Task: estimate the rev-vdW-DF2 result for CCHCHC adsorbed on the Ni (111) facet.
Answer: net adsorbate charge (Bader partitioning of the electron density) -0.84 e, adsorbate-induced work function change, one adsorbate per 0.85 nm² -0.52 eV and ω_max of the adsorbate (harmonic) 3063 1/cm

Q: What does r²SCAN+rVV10 give for NF₃ on p(2×2)-O/Ir(111), 0.25 ML O in fcc hollows (molecular adsorbate, areal density 0.98 nm⁻²) (remark: at best metastable, as a reacted form is lower in r2SCAN+rVV10)?
A: The Bader net charge on the adsorbed molecule or its fragments is -0.05 e and the work function change upon adsorption is -0.29 eV.

Q: What does rev-vdW-DF2 give for adsorbed CH₂ on ε-TaN(10-11) (N termination)?
A: The net adsorbate charge (Bader partitioning of the electron density) is -0.91 e, the adsorbate-induced work function change, one adsorbate per 1.12 nm² is -0.08 eV and the ω_max of the adsorbate (harmonic) is 3016 1/cm.

Q: What does r²SCAN+rVV10 give for RuCp2 adsorbed on bare α-quartz SiO2(0001), closed by siloxane bridges (molecular adsorbate, areal density 0.70 nm⁻²)?
A: The Bader net charge on the adsorbed molecule or its fragments is 0.01 e and the vacuum level shift ΔE_vac due to adsorption is -0.03 eV.

Q: What does rev-vdW-DF2 give for CO adsorbed on Mo(110) precovered with 12.5 CO per nm² (1.12 nm² cell)?
A: The net adsorbate charge (Bader partitioning of the electron density) is -0.44 e, the adsorption-induced work function change is 0.39 eV and the ω_max of the adsorbate (harmonic) is 1861 1/cm.

Q: What does rev-vdW-DF2 give for adsorbed cyclo-C(CH₂CH₃)CH(O)CHCHCHCH on the (10-11) surface of ruthenium?
A: The net adsorbate charge (Bader partitioning of the electron density) is -0.93 e, the adsorbate-induced work function change, one adsorbate per 0.93 nm² is -1.07 eV and the ω_max of the adsorbate (harmonic) is 3066 1/cm.

Task: estimate the rev-vdW-DF2 result for CH₃C(C)NH₂ adsorbed on the Co (0001) facet.
Answer: net adsorbate charge (Bader partitioning of the electron density) -0.53 e, adsorbate-induced work function change, one adsorbate per 0.85 nm² -1.10 eV and ω_max of the adsorbate (harmonic) 3395 1/cm

Q: What does r²SCAN+rVV10 give for Sb(OEt)3 adsorbed on hydroxylated α-Al2O3(0001), with 15.3 bridging OH per nm² (coverage 0.73 per nm², intact)?
A: The Bader net charge on the adsorbed molecule or its fragments is 0.01 e and the vacuum level shift ΔE_vac due to adsorption is 0.18 eV.

Task: estimate the r²SCAN+rVV10 result for HNMe2 adsorbed on bare monoclinic HfO2(001) (molecular adsorbate, areal density 0.95 nm⁻²) (remark: the surface is metastable, as it has a lower form).
Answer: Bader net charge on the adsorbed molecule or its fragments 0.10 e and vacuum level shift ΔE_vac due to adsorption -1.00 eV

Task: estimate the r²SCAN+rVV10 result for EtSH adsorbed on fluorinated bixbyite In2O3(111), with 3.4 bridging F per nm² (molecular adsorbate, areal density 0.56 nm⁻²).
Answer: Bader net charge on the adsorbed molecule or its fragments 0.14 e and vacuum level shift ΔE_vac due to adsorption -0.48 eV

Q: What does rev-vdW-DF2 give for cyclo[CH2CH2CH2CHCHCH] adsorbed on Si-terminated tetragonal WSi2(112)?
A: The net adsorbate charge (Bader partitioning of the electron density) is -0.57 e, the adsorbate-induced work function change, one adsorbate per 1.24 nm² is -0.31 eV and the ω_max of the adsorbate (harmonic) is 3064 1/cm.

Task: estimate the rev-vdW-DF2 result for CH2CC adsorbed on Si-terminated Mo5Si3(110).
Answer: net adsorbate charge (Bader partitioning of the electron density) -1.48 e, adsorbate-induced work function change, one adsorbate per 1.01 nm² -0.21 eV and ω_max of the adsorbate (harmonic) 3097 1/cm

Q: What does r²SCAN+rVV10 give for HBr on clean GaN(10-10) (molecular adsorbate, areal density 1.01 nm⁻²) (remark: at best metastable, as a reacted form is lower in r2SCAN+rVV10)?
A: The Bader net charge on the adsorbed molecule or its fragments is 0.05 e and the vacuum level shift ΔE_vac due to adsorption is -0.60 eV.

Task: estimate the rev-vdW-DF2 result for the Rh(CF₃C(O)CC(CF₃)O) surface species on the (211) facet of Rh.
Answer: net adsorbate charge (Bader partitioning of the electron density) -0.69 e, adsorbate-induced work function change, one adsorbate per 1.78 nm² 0.41 eV and ω_max of the adsorbate (harmonic) 1429 1/cm

Task: estimate the rev-vdW-DF2 result for CH adsorbed on the Si-terminated (112) surface of tetragonal MoSi₂ (remark: the surface itself rearranges).
Answer: net adsorbate charge (Bader partitioning of the electron density) -1.67 e, adsorbate-induced work function change, one adsorbate per 1.24 nm² -0.13 eV and ω_max of the adsorbate (harmonic) 3055 1/cm

Q: What does r²SCAN+rVV10 give for AlEt3 adsorbed on a free monolayer of h-BN (molecular adsorbate, areal density 0.74 nm⁻²)?
A: The Bader net charge on the adsorbed molecule or its fragments is -0.02 e and the vacuum level shift ΔE_vac due to adsorption is 0.17 eV.